## am-InGaZnO4, O atom (bonded to 3 In; to 3 In and 1 Ga without the defect; 3.51 Å from the defect) at interstitial H (charge -1; as a hydroxyl; nearest metals Zn at 2.4 Å, Ga at 2.4 Å, Zn at 2.5 Å, In at 2.7 Å and In at 2.8 Å)
r²SCAN results
remark: not checked against measurements; a learned potential made the glass; metals trap two of the electrons, and in HSE06 such forms are almost never as stable as charge +1; without the cell's charged background, about 0.2 eV higher per unit of positive charge; with the core hole its sign may differ
initial-state contribution to the O 1s binding energy shift from the average over O atoms in the defect-free film: -0.29 eV
initial-state ΔBE(O 1s) vs. the same atom without the defect: -0.29 eV